Simulation summary

RPBE run on HfTaNb (space group P4/nmm), (110)-oriented surface, slab: large finished: DFT-RPBE adsorption energy E_ads of O = -2.76 eV
RPBE run on CaAu₂Al₃ (space group C2/m), (113̄)-oriented surface finished: DFT-RPBE adsorption energy E_ads of O = -1.91 eV
RPBE run on Cu5Sn2Te7 (space group C2) finished: DFT-RPBE adsorption energy E_ads of O = 1.628 eV, OOH adsorption energy (RPBE) = 3.65 eV, RPBE-calculated ΔE_ads(O) − ΔE_ads(OOH) = -2.02 eV
RPBE run on YZr₄N₅ (space group Immm), (010)-oriented surface finished: DFT-RPBE adsorption energy E_ads of O = -0.963 eV
RPBE run on MnCo5Ge3 (space group P63/mcm), (10-10) surface finished: DFT-RPBE adsorption energy E_ads of O = 0.41 eV, CO adsorption energy (RPBE) = -1.42 eV, RPBE-calculated ΔE_ads(O) − ΔE_ads(CO) = 1.83 eV
RPBE run on Pd₂Te₃ (space group R3̄m), (0001)-oriented surface finished: DFT-RPBE adsorption energy E_ads of O = 1.959 eV, OOH adsorption energy (RPBE) = 4.24 eV, RPBE-calculated ΔE_ads(O) − ΔE_ads(OOH) = -2.28 eV
RPBE run on AgGeSiP3 (space group Cm), (010) surface finished: DFT-RPBE adsorption energy E_ads of O = 0.16 eV, CO adsorption energy (RPBE) = -0.22 eV, RPBE-calculated ΔE_ads(O) − ΔE_ads(CO) = 0.38 eV
RPBE run on SrLuCuS₃ (space group Cmcm), (130)-oriented surface finished: DFT-RPBE adsorption energy E_ads of O = 1.52 eV, CO adsorption energy (RPBE) = -0.50 eV, RPBE-calculated ΔE_ads(O) − ΔE_ads(CO) = 2.03 eV
RPBE run on PrAg₂Zn₃ (space group P6/mmm), (101̄0)-oriented surface finished: DFT-RPBE adsorption energy E_ads of O = -2.08 eV
RPBE run on TbY2Ni (space group Pnma), (010) surface finished: DFT-RPBE adsorption energy E_ads of O = -3.292 eV
RPBE run on Fe₇Au (space group Im3̄m), (110)-oriented surface finished: DFT-RPBE adsorption energy E_ads of O = -0.77 eV, DFT-RPBE adsorption energy E_ads of C = 1.20 eV, ΔE_C* − ΔE_O* (RPBE) = 1.974 eV
RPBE run on Mg2Rh3Zn (space group Cmmm) finished: DFT-RPBE adsorption energy E_ads of O = 0.04 eV, CO adsorption energy (RPBE) = -2.06 eV
RPBE run on Fe₃CoAl₄ (space group I4/mmm), (101)-oriented surface, slab: large finished: DFT-RPBE adsorption energy E_ads of O = -0.774 eV
RPBE run on Y₂Pt₃Cu (space group R3̄m), (202̄5)-oriented surface, slab: large finished: DFT-RPBE adsorption energy E_ads of O = -2.13 eV, CO adsorption energy (RPBE) = -1.60 eV, RPBE-calculated ΔE_ads(O) − ΔE_ads(CO) = -0.528 eV
RPBE run on Fe₅Pd (space group Cmmm), (010)-oriented surface finished: DFT-RPBE adsorption energy E_ads of O = -0.677 eV
RPBE run on Y₃Co (space group Pnma), (010)-oriented surface finished: DFT-RPBE adsorption energy E_ads of O = -3.28 eV, DFT-RPBE adsorption energy E_ads of C = 1.31 eV, ΔE_C* − ΔE_O* (RPBE) = 4.585 eV